Hf2MoTe2 [I4/mmm], spin-orbit: if heavy / the bands' velocities (r2SCAN, with PBEsol's spin-orbit correction) / Drude plasma frequency from r2SCAN, SOC-corrected where applicable 2.58 eV